Calculated properties

At the r2SCAN level, La$_2$S$_2$HF (space group P$\bar{6}$m2, No. 187) shows a mean atomic volume of 19.0 Å³ per atom.
According to rev-vdW-DF2, Sn$_4$TiS$_4$Se$_6$ (space group P3m1, No. 156) has a mean atomic volume of 24.2 Å³ per atom.